Simulation summary

Formula	Space group	System	lab value	Method	Remark	Result
Cu16 Ge8 O1 S31 Zn8	Cm	-	-	r2SCANh	-	computed band gap with SOC 1.39 eV; crystal density 4.43 g/cm^3; E<sub>hull</sub> (compound itself excluded from the hull) 20 meV per atom
H1 O48 Pb24	Pm	NM calculation	-	DFT (r2SCAN)	-	ΔE<sub>f</sub> -0.98 eV/atom
hexagonal vanadium diboride	-	-	-	DFT (PBEsol)	-	magnetic moment 0.00 μB per atom
TmAu4	I4/m	-	-	DFT (r2SCAN)	-	atomic volume 18.6 Å³ per atom
Bi3SbTe6	R-3m	interstitial F	-	the study of a defect (r2SCAN+rVV10, against HSE06's band edges)	-	defect formation enthalpy at mid-gap E<sub>F</sub> under the growth conditions most favourable to the defect 0.84 eV; energy to form the interstitial from its elemental reservoir at a mid-gap Fermi level -2.49 eV
Cu3O2(BO3)	P21/c	(11-1) surface	-	DFT (r2SCAN)	-	surface energy σ 0.65 J m⁻²
Cu2 Na1 Nb1 S4	Ama2	-	-	DFT (r2SCAN)	-	computed smallest valence-to-conduction band separation at the same k-point 1.95 eV
Bi2 Pb5 S8(130) surface	Cmcm	-	-	DFT (r2SCAN)	-	surface energy σ 0.28 J m⁻²
Al1 Li3 O5 Si1	Pna2<sub>1</sub>	-	-	hybrid DFT (HSE06)	-	computed VBM–CBM gap 6.79 eV
Ni2FeO4	Fd-3m	double counting: following, kelvin: 1000	-	r2SCAN+DMFT at 1000 K, paramagnetic	-	DMFT spectral gap in the paramagnetic state 0.0 eV; largest PM-state long-lived site magnetic moment along one axis calculated with DMFT 4.42 Bohr magnetons; largest DMFT instantaneous on-site magnetic moment (z component) 4.49 Bohr magnetons
Al6 Mg1 O10(001) surface	Cm	-	-	DFT (r2SCAN)	-	surface energy σ 1.45 J m⁻²
schiavinatoite (NbBO<sub>4</sub>)	-	(112) slab	-	DFT (r2SCAN)	-	surface energy σ 0.97 J m⁻²
Al3 N5 Sr3(21-2) surface	P-1	-	-	r2SCAN+rVV10	-	surface energy σ 1.35 J m⁻²
Sn5 Te6(110) surface	C2/m	slab: large	-	the study of adsorption in HSE06 (starting from r2SCAN's structures)	-	H adsorption energy (HSE06) 0.33 eV
Ruddlesden–Popper Ba<sub>3</sub>Zr<sub>2</sub>O<sub>7</sub>	-	-	-	r2SCAN (on a learned potential's structures, which DFT didn't relax again where its forces were small, with any size correction from that potential's own relaxations)	here with no correction for the supercell's size	migration energy E<sub>m</sub> of Cu_i along the easiest route 0.483 eV
Ag1 Cd23 Hg8 Te32	P-42m	-	-	r2SCAN+rVV10	-	crystal density 6.30 g/cm^3; E<sub>hull</sub> (compound itself excluded from the hull) 12 meV per atom; energy of cohesion 2.27 eV/atom; DOS at E<sub>F</sub> 0.19 per eV per atom
Au1 Sb4 Zr2	P-4m2	NM calculation	-	r2SCAN+rVV10	-	computed VBM–CBM gap 0.00 eV
chalcopyrite CuBS<sub>2</sub>(110) surface	-	-	-	DFT (r2SCAN)	-	ionization potential (IP) 5.54 eV
Pd5 Te1 Y1	P4/mmm	-	-	DFT (r2SCAN)	-	atomic volume 18.3 Å³ per atom
zinc germanate	R-3	-	band gap 4.6 eV (willemite)	hybrid DFT (HSE06)	-	computed VBM–CBM gap 4.07 eV
γ-barium pentafluoroaluminate	-	-	-	DFT (r2SCAN)	-	magnetic moment 0.00 μB per atom
Ga3 Sm2 Zn1	Fmmm	-	-	DFT (r2SCAN)	-	bulk modulus B 73 GPa
Cu1 Ga1 Hg2 S4	I-42m	NM calculation	-	hybrid DFT (HSE06)	-	ΔE<sub>f</sub> -0.47 eV/atom
C1 S2 Sc4	Cmmm	-	-	r2SCAN+rVV10	-	ΔE<sub>f</sub> -1.51 eV/atom